DFT results

monoclinic Al3GaP2Sb2 [Cm, monoclinic]
functional: PBEsol
transverse speed of sound in a polycrystal: 3.069 km/s
elastic Debye temperature: 350.9 K